First-principles data

Crystal, Functional, Remark, Result
"as-grown Ge:Ga (Ga concentration 10^19.3 cm⁻³, growth at 900 °C)", VASP (PBEsol with hybrid band edges), an upper limit, base-10 logarithm of the compensating charge per cubic centimeter 12
"diamond (C) containing 10^18.5 B atoms/cm³, synthesized in 10^−1 bar of hydrogen at 1000 °C and subsequently heat-treated at 600 °C", VASP (PBEsol), "hydrogen from H2 or its compound with the anion, whichever gives it the lower chemical potential; an upper limit", base-10 logarithm of the compensating charge per cubic centimeter 12
"SnSe, doped with 10^18.93 cm⁻³ Na, grown at 345 °C with anion share 1", our DFT code (r2SCAN), an upper limit, base-10 logarithm of the compensating charge per cubic centimeter 12
"GaSb doped to 10^19 cm⁻³ with magnesium, grown at 600 °C in 10^−1 bar of hydrogen with the anion chemical potential a fraction 0.5 of the way from the anion-poor to the anion-rich limit, and subsequently annealed at 450 °C", our DFT code (r2SCAN), an upper limit, base-10 logarithm of the compensating charge per cubic centimeter 12
"WSe2 containing 10^18 Ta atoms/cm³, grown at 1000 °C and anion richness 0.1 (0 = anion-poor, 1 = anion-rich)", VASP (PBEsol with hybrid band edges), an upper limit, base-10 logarithm of the compensating charge per cubic centimeter 12
"ZnTe containing 10^18.25 P atoms/cm³, grown at 550 °C and anion richness 0.6 (0 = anion-poor, 1 = anion-rich)", HSE (33% exact exchange) defect energies in mass action, an upper limit, base-10 logarithm of the compensating charge per cubic centimeter 12
"GaAs containing 10^19.5 Be atoms/cm³, grown at 480 °C and anion richness 0.5 (0 = anion-poor, 1 = anion-rich)", VASP (PBEsol), an upper limit, base-10 logarithm of the compensating charge per cubic centimeter 12
"WS2, doped with 10^20 cm⁻³ Nb, grown at 1100 °C with anion share 0.9", VASP (PBEsol with hybrid band edges), an upper limit, base-10 logarithm of the compensating charge per cubic centimeter 12
"BAs containing 10^18.8 Be atoms/cm³, grown at 900 °C and anion richness 1 (0 = anion-poor, 1 = anion-rich)", "HSE (25% exact exchange, 33% in cubic BN) defect energies in mass action", an upper limit, base-10 logarithm of the compensating charge per cubic centimeter 12
"magnesium-doped CuAlS2 with a dopant concentration of 10^15 cm⁻³, grown at 350 °C with anion and copper shares of 1 and 0.86 respectively", VASP (PBEsol with hybrid band edges), -, base-10 logarithm of the compensating charge per cubic centimeter 15.41; solute supersaturation Δμ -0.539 eV
"GaSb doped to 10^18.7 cm⁻³ with zinc, grown at 400 °C in 10^−1 bar of hydrogen with the anion chemical potential a fraction 0.6 of the way from the anion-poor to the anion-rich limit, and subsequently annealed at 400 °C", VASP (PBEsol), an upper limit, base-10 logarithm of the compensating charge per cubic centimeter 12
"aluminum-doped 4H-SiC with a doping concentration of 10^17 cm⁻³, annealed at 1200 °C after growth at 1400 °C, an anion share of 0.5 and a hydrogen pressure of 10^−1 bar", HSE06 defect energies in mass action, "hydrogen from H2 or its compound with the anion, whichever gives it the lower chemical potential; an upper limit", base-10 logarithm of the compensating charge per cubic centimeter 12
4H-SiC crystal grown at 1400 °C (anion share 0.7) with Al incorporated at 10^17 cm⁻³, VASP (PBEsol), an upper limit, base-10 logarithm of the compensating charge per cubic centimeter 12
"GaAs containing 10^18.5 Ge atoms/cm³, grown at 480 °C and anion richness 0.8 (0 = anion-poor, 1 = anion-rich)", VASP (PBEsol with hybrid band edges), -, base-10 logarithm of the compensating charge per cubic centimeter 18.2; log₁₀ of the solubility C_sol in cm⁻³ 18.91; solute supersaturation Δμ -0.0618 eV
"GeO2 containing 10^15 Al atoms/cm³, grown at 950 °C and anion richness 1 (0 = anion-poor, 1 = anion-rich)", our DFT code (r2SCAN), an upper limit, base-10 logarithm of the compensating charge per cubic centimeter 12
"GaP doped to 10^17.6 cm⁻³ with zinc, grown at 1000 °C in 10^−2 bar of hydrogen with the anion chemical potential a fraction 0.4 of the way from the anion-poor to the anion-rich limit, and subsequently annealed at 500 °C", HSE (33% exact exchange) defect energies in mass action, an upper limit, base-10 logarithm of the compensating charge per cubic centimeter 12
"MoTe2, doped with 10^20.51 cm⁻³ Nb, grown at 800 °C with anion share 0.7", our DFT code (r2SCAN), an upper limit, base-10 logarithm of the compensating charge per cubic centimeter 12
"as-grown Si:In (In concentration 10^17.25 cm⁻³, growth at 1200 °C)", our DFT code (r2SCAN), an upper limit, base-10 logarithm of the compensating charge per cubic centimeter 12
"CuGaSe2 doped with lithium (10^16 atoms/cm³) and silver (10^20.7 atoms/cm³), grown in 10^−2 bar of hydrogen at 930 °C (anion share 1, copper share 0.8) and subsequently heat-treated at 400 °C", HSE (33% exact exchange) defect energies with mass action, -, base-10 logarithm of the compensating charge per cubic centimeter 17.7; solute supersaturation Δμ -0.147 eV
"SnO containing 10^17.65 Li atoms/cm³, grown at 475 °C and anion richness 1 (0 = anion-poor, 1 = anion-rich)", VASP (PBEsol with hybrid band edges), an upper limit, base-10 logarithm of the compensating charge per cubic centimeter 12
"Cu2O, doped with 10^15 cm⁻³ N, grown at 670 °C with anion share 1", our DFT code (r2SCAN), -, base-10 logarithm of the compensating charge per cubic centimeter 14.43
"GaSb with 12% AlSb, doped with 10^19.8 cm⁻³ Zn, grown at 550 °C with anion share 0", our DFT code (r2SCAN), an upper limit, base-10 logarithm of the compensating charge per cubic centimeter 12
"SnS, doped with 10^18.46 cm⁻³ Na, grown at 250 °C with anion share 1", our DFT code (r2SCAN), an upper limit, base-10 logarithm of the compensating charge per cubic centimeter 12
"GaP, doped with 10^17.1 cm⁻³ Zn, grown at 700 °C with anion share 0.55 and 10^−2 bar of hydrogen, annealed at 500 °C", HSE (33% exact exchange) defect energies in mass action, an upper limit, base-10 logarithm of the compensating charge per cubic centimeter 12